Calculated properties

According to RPBE//rev-vdW-DF2, MoCl₅* + Zn* → MoCl₄* + ZnCl* on Mo(110) (14.3 Zn/nm² precoverage) (lateral cell area: 1.12 nm²) (remark: close to its periodic image, so may depend on the cell's size; the path may rise further; only an estimate, as no saddle converged) has an activation energy relative to the separately adsorbed reactants of 0.43 eV.
According to rev-vdW-DF2, the reaction Ru(cymene)(chd)* + O* → Ru(cyclo[C(CH(CH3)2)CHCHC(CH2)CHCH])(chd)* + OH* on Ru(0001) precovered with 7.5 O per nm² (1.59 nm² cell, chd: 1,3-cyclohexadiene, cymene: p-cymene) (remark: this method missed its lab check on clean surfaces' barriers; includes a transfer of charge that depends on the cell, and is probably overstated) has an activation energy relative to the separately adsorbed reactants of 1.49 eV.
According to r2SCAN+rVV10//rev-vdW-DF2, the reaction RhCl(CO)2* + Si* → Rh(CO)2* + SiCl* on Rh(100) (remark: the same calculation in rev-vdW-DF2 missed its lab check; a lower path, on which other bonds change too, may exist) has an activation energy relative to the separately adsorbed reactants of 0.99 eV.
According to r2SCAN+rVV10//rev-vdW-DF2, the surface step CCH₂CHCC* + O* → CCHCHCC* + OH* on the (100) face of iridium (remark: the same calculation in rev-vdW-DF2 missed its lab check) has an activation energy relative to the separately adsorbed reactants of 1.38 eV.
According to RPBE//rev-vdW-DF2, the reaction TiCpCl3* + Si* → TiCpCl2* + SiCl* on Si/Ti-terminated C54-TiSi2(131) (axes a < b < c) (remark: the barrier may be too low, as DFT didn't follow the whole path) has an activation energy relative to the separately adsorbed reactants of 0.57 eV.
According to r2SCAN+rVV10//rev-vdW-DF2, the reaction HfF₂* + H* → HfF* + HF* on the Hf/N-terminated HfN(100) surface (remark: the same calculation in rev-vdW-DF2 missed its lab check; freeing the products takes more than this barrier; the path's real top is probably higher; only an estimate, as no saddle converged; a reactant or product has no intact minimum) has an activation energy relative to the separately adsorbed reactants of 3.37 eV.
According to rev-vdW-DF2, the surface step Pt(CH₃)₂(CO)₂* + H* → Pt(CH₃)(CO)₂* + CH₄* on the (111) face of platinum (remark: this method missed its lab check) has an activation energy relative to the separately adsorbed reactants of 0.83 eV.